Calculated properties

Ta at the Σ13 (31-40)[0001] symmetric tilt grain boundary in hcp Ru, one solute atom per 0.83 nm² by r2SCAN meta-GGA (remark: this method missed its lab check) -> minimum segregation energy over all sites, relative to a substitutional site in bulk Ru (negative if bound) -0.90 eV